1. Na<sub>2</sub>CrHf<sub>2</sub>S<sub>6</sub> (#12): DFT (r2SCAN) average electron effective mass 1.40 mₑ